DFT results

crystal	symmetry	case	method	result
trigonal ordered Sn0.125Si0.375Ge0.5	P3m1	-	GFN1-xTB (tight binding)	N(E) within ~0.2 eV of EF 0.085 states/eV per atom
trigonal Co2Ag	P-3m1	constrained to the Co2Pd lattice	GGA-PBE	N(E) within ~0.2 eV of EF 0.692 states/eV per atom; mean carrier speed at the Fermi energy 4.063 10⁵ m/s; degree of spin polarisation around EF -56.31 %; max. atomic spin moment ms 1.682 μB
trigonal Ru4Ir	P-3m1	under uniaxial strain of -1.5% in the [0001] direction	r2SCAN+rVV10	N(E) within ~0.2 eV of EF 0.754 states/eV per atom; E_strain 6.352 meV/atom; uniaxial tensile stress (negative in compression) -9.889 GPa
NiAs-type MoN	-	under uniaxial strain of +1.5% in the [11-20] direction	GGA-PBE	N(E) within ~0.2 eV of EF 0.468 states/eV per atom; mean carrier speed at the Fermi energy 6.873 10⁵ m/s; E_strain 2.989 meV/atom; uniaxial tensile stress (negative in compression) 6.512 GPa